| compound | space group | case | functional | result |
|---|---|---|---|---|
| delafossite CuInO2 | R-3m | +2.25% biaxial strain in the (11-20) plane | PBE | lowest zone-centre optic mode frequency (negative when imaginary) 114.9 cm⁻¹ |
| HfZrC2 | R-3m | +2% biaxial strain in the (0001) plane | PBE | atomic volume 13.0 Å^3/atom |
| Al$_4$As$_5$B$_2$P | Cm | - | PBEsol | atomic volume 19.1 Å^3/atom |
| Cd$_3$HgS$_3$Se | P3m1 | - | PBEsol | lowest zone-centre optic mode frequency (negative when imaginary) 26.98 cm⁻¹ |